According to r2SCAN+rVV10, monoclinic CsCuSiS3 (space group P2_1/c) has a magnetization M of 0.00 μB per atom.
According to r²SCAN, the (20-21) surface of Sc2InSe (space group P63/mmc) has a surface energy of 0.84 J m⁻².